Computed values

Crystal; Space group; Method; Remark; Result
Ti3Co5B2; P4/mbm; r2SCAN; -; magnetic moment 0.00 μB per atom
Ta2NiAl; P4mm; r2SCAN; -; "absolute value of eQV_zz/h at the aluminum nucleus 2.87 MHz; highest ν_NQR(Al) 0.861 MHz"
AlCrS3; Cmc21; r²SCAN+rVV10; -; "in-plane hole effective mass m*h,∥ 3.5 m_e; DOS effective mass m*_DOS (holes) 4.7 m_e; effective density of states in the valence band at 300 K 2.6e+20 per cm³; energy separation to the next valence band of the same spin 0.00 eV; energy separation between the spin-up and spin-down valence-band maxima 0.09 eV"
Ca2SnBi4; I4/mmm; r²SCAN+rVV10; -; atomic volume 31.7 Å3/atom
antiperovskite Nd3SnN; -; r²SCAN+rVV10; -; "CIELAB lightness L* 72; a* coordinate in CIELAB color space 3; CIELAB yellow-blue coordinate b* -1; C* value in CIELAB color space 3"
C15H11ClO; P-1; r²SCAN+rVV10; -; "C24 -0.7 GPa; C25 0.6 GPa; C26 -0.4 GPa; C34 7.6 GPa; C35 6.4 GPa; C36 3.3 GPa"
Co2RuZnN; P4/mmm; r2SCAN; -; "mean net atomic charge of Co from Bader analysis 0.43 e; mean net atomic charge of Ru from Bader analysis 0.11 e; mean net atomic charge of Zn from Bader analysis 0.32 e; mean net atomic charge of N from Bader analysis -1.30 e"
MnV2Se2S2; C2/m; r2SCAN; -; "bulk-to-shear modulus ratio 1.72; longitudinal sound velocity vL 5.15 km s⁻¹; shear sound velocity 2.95 km s⁻¹; vm 3.28 km s⁻¹; θ_Debye 369 K; κ_min 0.88 W m⁻¹ K⁻¹"
Ta2Nb3B6; Cmmm; r2SCAN; -; "plasma frequency ωp 5.00 eV; root-mean-square Fermi velocity 6.36 ×10⁵ m/s; bulk resistivity × electron mean free path 13.2 ×10⁻¹⁶ Ω m²; smallest principal plasma frequency 4.69 eV; plasma frequency along the direction where it is highest 5.29 eV; ρλ product along the best axis 11.6 ×10⁻¹⁶ Ω m²"
MgPd8Sn2; Immm; r2SCAN; -; DOS at the Fermi level 0.32 per eV per atom
La2MnPt7P3; I-4m2; r2SCAN; -; magnetic moment 0.00 μB per atom
ScAg4Sn; P6/mmm; r2SCAN; -; mass per unit volume 8.50 g/cm3
KLiFe2Br8; P-3; r²SCAN+U+rVV10 shifted to the HSE06 gap; -; "absorption threshold for vertical transitions at α = 1 μm⁻¹ 3.08 eV; computed absorption onset energy minus bandgap 0.07 eV; absorption threshold for vertical transitions at α = 10 μm⁻¹ 3.19 eV; direct absorption coefficient at 589 nm 0.00 per μm; ideal solar conversion efficiency of a 0.5 micron thick PV cell without phonon-assisted absorption 3.8 %"
Sr10Si6F; I-42m; r2SCAN; -; atomic volume 30.1 Å3/atom
Mg2Cu6P5; I4/mmm; r2SCAN; -; "mean net atomic charge of Mg from Bader analysis 1.68 e; mean net atomic charge of Cu from Bader analysis 0.21 e; mean net atomic charge of P from Bader analysis -0.92 e"
Fe5Ga2Al; I4/mmm; r2SCAN; -; "mean Bader atomic volume of iron 13.1 Å^3; mean Bader atomic volume of gallium 13.7 Å^3; mean Bader atomic volume of aluminum 7.7 Å^3"
Ba2Au3AlGe4; P-4m2; r2SCAN; -; "interband imaginary permittivity ε″ at 3 eV 14; interband imaginary permittivity ε″ at 5 eV 6.4"
Ba2ZnPuS5; Cmc21; r²SCAN+rVV10; -; "nearest-neighbour bond length d(Zn–S) 2.26 angstrom; nearest-neighbour bond length d(Pu–S) 2.61 angstrom; nearest-neighbour bond length d(Ba–S) 3.06 angstrom"
K2NaFeO3; Cmme; r²SCAN+U; -; "electron effective mass along [100] 0.51 m_e; me* along c 0.67 m_e; electron m* (∥ b) 0.73 m_e"
Cs2NbF6; Cmcm; r2SCAN; -; "nearest-neighbour bond length d(Nb–F) 1.91 angstrom; nearest-neighbour bond length d(Cs–F) 3.06 angstrom"
Zr4RuPd; P4/mmm; r2SCAN; metallic, and in good metals electrons carry most of the heat; "electronic thermal conductivity κe at 300 K estimated using the Wiedemann-Franz law 22 W m⁻¹ K⁻¹; bulk-to-shear modulus ratio 2.38; longitudinal sound velocity vL 5.11 km s⁻¹; shear sound velocity 2.65 km s⁻¹; vm 2.97 km s⁻¹; θ_Debye 328 K; κ_min 0.80 W m⁻¹ K⁻¹"
CaNiAl; Pbcm; r2SCAN; -; "nearest-neighbour bond length d(Ni–Al) 2.44 angstrom; nearest-neighbour bond length d(Ca–Ni) 2.82 angstrom"
C10H5ClO3; P-1; r²SCAN+rVV10; -; "electron effective mass at 3° from [101] 2.2 m_e; effective electron mass at 8° to the b* axis 16 m_e; electron effective mass at 16° from [10−1] 46 m_e"
Sc4Ta2Al3C3; C2/c; r2SCAN; -; resistivity × MFP, worst axis 67.8 ×10⁻¹⁶ Ω m²
MnRh2O6; P42/mnm; r²SCAN+U; -; "solar absorptance αs (opaque) 65 %; VLT (10 nm film) 45 %; width of the hyperbolic region 0.00 eV; ⟨ε2^inter⟩ (800–2500 nm) 12"
Ti3O3N2; Cm; r2SCAN; -; computed Eg 2.07 eV
CoRe2O8; P-3m1; r²SCAN+U+rVV10; -; "hole effective mass in the ab plane 4.2 m_e; mh* (∥ c) 9.1 m_e"
Mg2GaGe; Amm2; r2SCAN; -; "absolute value of eQV_zz/h at the germanium nucleus 8.08 MHz; highest ν_NQR(Ge) 1.34 MHz"
HfFeSi; Pnma; r2SCAN; -; computed band-gap energy (incl. SOC) 0.00 eV
CaBiPuO6; P-31c; r²SCAN+U; -; magnetic moment 0.00 μB per atom
Sr7Ru6O21; R3; r2SCAN; -; mass per unit volume 6.11 g/cm3
Sr2RhAg; P21/m; r2SCAN; -; "real relative permittivity (n² − k²) at 633 nm -1.2; imaginary part of the dielectric function at 633 nm 15"